At the DFT-PBEsol level, Bi substituting for Se (next to 4 Cd) in Cd7HgS6Se2 [P3m1] (1 in 6) (remark: doubtful: the moment doesn't fit the electron count, so bands are partly filled on this k-mesh) shows a net spin moment of the cell of 0.736 μB and a largest spin moment on one atom of 0.195 μB.